formula & symmetry & method & remark & result & experiment \\
\hline
AgNaO$_{6}$P$_{2}$ & C2/c & r²SCAN shifted to the HSE06 gap & - & zero-frequency electronic refractive index 1.65; ion-clamped dielectric constant 2.72; refractive index at a wavelength of 589 nm 1.66; optical anisotropy Δn in the long-wavelength limit 0.035; birefringence (λ = 589 nm) 0.038; ν$_{d}$ 66 & - \\
Cs$_{3}$Nd$_{2}$ScTe$_{6}$ & C2/m & r²SCAN+rVV10 & - & electron effective mass for density of states calculations 1.4 mₑ; effective density of states in the conduction band at room temperature 4.1e+19 cm⁻³; ΔE to next CB 0.17 eV; hole effective mass 0.54 mₑ; density-of-states mass m$_{d}$* for holes 0.97 mₑ; valence band effective density of states N$_{v}$ at room temperature 2.4e+19 cm⁻³ & - \\
Cl$_{2}$CoF$_{4}$K$_{2}$ & C2/m & r²SCAN+U & - & electron effective mass for density of states calculations 4.1 mₑ; effective density of states in the conduction band at room temperature 2.1e+20 cm⁻³; separation between the lowest conduction band and the next one of the same spin 0.24 eV; hole effective mass 12 mₑ; density-of-states mass m$_{d}$* for holes 9.9 mₑ; valence band effective density of states N$_{v}$ at room temperature 7.8e+20 cm⁻³ & - \\
Fe5Nb(PO4)6 & P1 & r²SCAN+U & - & average volume per atom 12.3 A^3/atom & - \\
In$_{3}$La$_{2}$Pt$_{4}$ & Cmce & DFT-r2SCAN & - & DOS at E$_{F}$ with SOC 0.48 per eV per atom & - \\
AsBi$_{2}$Y$_{3}$ & I4/mmm & r²SCAN+rVV10 & - & interband contribution to ε$_{2}$ at 3 eV 11; interband contribution to ε$_{2}$ at 5 eV 11 & - \\
Nb$_{6}$Ta$_{2}$Zr & C2/m & DFT-r2SCAN & - & elastic modulus c$_{11}$ 206 GPa; elastic modulus c$_{12}$ 151 GPa; elastic modulus c$_{13}$ 146 GPa; elastic modulus c$_{22}$ 207 GPa; elastic modulus c$_{23}$ 140 GPa; elastic modulus c$_{33}$ 207 GPa & - \\
F$_{6}$Fr$_{2}$NaRh & Fm$\bar{3}$m & DFT-r2SCAN & - & B/G ratio 2.25; longitudinal elastic wave velocity (v$_{l}$) 3.16 km/s; transverse acoustic velocity 1.67 km/s; v$_{m}$ 1.87 km/s; Debye temperature θ$_{D}$ 214 K; minimum lattice thermal conductivity κ$_{min}$ 0.54 W/mK & - \\
Ba$_{2}$Cu$_{3}$HoO$_{6}$ & P4/mmm & DFT-HSE06 & 4f levels left out & computed bandgap energy 2.39 eV & - \\
Fe$_{2}$IrTa & P4/mmm & DFT-r2SCAN & - & ħω_p 5.13 eV; root mean square (RMS) electron velocity on the Fermi surface 4.83 ×10⁵ m/s; product of resistivity and mean free path 9.57 ×10⁻¹⁶ Ω m²; lowest plasma frequency ω$_{p}$ 5.07 eV; largest principal value of ω$_{p}$ 5.26 eV; resistivity–mean free path product along the best axis 8.97 ×10⁻¹⁶ Ω m² & - \\
FrAuTl2 & Cmcm & DFT-r2SCAN & - & DOS at the Fermi level 0.67 per eV per atom & - \\
beta-Ag$_{2}$CdI$_{4}$ & I$\bar{4}$2m & r²SCAN + SOC & - & energy separation between the VBM and the split-off band 0.70 eV; VB spin splitting 0.00 meV; conduction band spin-splitting energy 0.00 meV & - \\
Ba$_{2}$CuO$_{6}$Os & I4/mmm & DFT-r2SCAN & - & computed band gap including spin-orbit coupling 0.00 eV & - \\
Se$_{3}$SnTe$_{2}$Y$_{6}$ & C2/m & r²SCAN+rVV10 & - & EFG tensor eigenvalue V$_{zz}$ for Sn -1.47 ×10²¹ V/m²; (V$_{xx}$ − V$_{yy}$)/V$_{zz}$ at the Sn site 0.27; EFG tensor eigenvalue V$_{zz}$ for Te 4.43 ×10²¹ V/m²; (V$_{xx}$ − V$_{yy}$)/V$_{zz}$ at the Te site 0.04 & - \\
VMnRu2 & P4/mmm & DFT-r2SCAN & - & vanadium 3d density of states at the Fermi energy per eV per vanadium atom 0.70; manganese 3d density of states at the Fermi energy per eV per manganese atom 0.24; ruthenium 4d density of states at the Fermi energy per eV per ruthenium atom 0.40 & - \\
Mn$_{2}$O$_{4}$Zn & Cm & r²SCAN+U & - & bulk elastic modulus 171 GPa & Mn2O4Zn (I41/amd): bulk modulus 197 GPa \\
IrMoTaV & F$\bar{4}$3m & DFT-r2SCAN & - & minimum Ta–Ir interatomic distance 2.70 Å; minimum Ta–Mo interatomic distance 2.70 Å; minimum V–Mo interatomic distance 2.70 Å & - \\
Y3Cu4Sn4 & Immm & DFT-r2SCAN & - & wavelength of the dip in reflectivity 610 nm; minimum reflectance of the dip 47 % & - \\
Br$_{6}$LiNp & R$\bar{3}$ & r²SCAN+rVV10 & - & valence-band separation E$_{v1}$ − E$_{v2}$ within the VBM spin channel 0.09 eV & - \\
F$_{2}$GeH$_{4}$N$_{2}$ & C2/m & r²SCAN+rVV10 & - & minimum N–H interatomic distance 1.02 Å; minimum Ge–F interatomic distance 1.84 Å & - \\
BaGeO$_{4}$Zn & P6$_{3}$ & DFT-r2SCAN & - & ΔH$_{f}$ -2.26 eV atom⁻¹ & - \\
HPu$_{3}$Sn & Pm$\bar{3}$m & DFT-r2SCAN & - & interband contribution to ε$_{2}$ at 3 eV 13; interband contribution to ε$_{2}$ at 5 eV 8.1 & - \\
Ca2Mn2O5 & Pbam & r²SCAN+U & - & total magnetic moment per atom 0.00 μ_B/atom & - \\
KNa2P3O6N3H3·2H2O & P-1 & DFT-r2SCAN & - & minimum O–H interatomic distance 0.97 Å; minimum N–H interatomic distance 1.02 Å; minimum P–O interatomic distance 1.50 Å; minimum Na–O interatomic distance 2.31 Å; minimum K–O interatomic distance 2.71 Å & - \\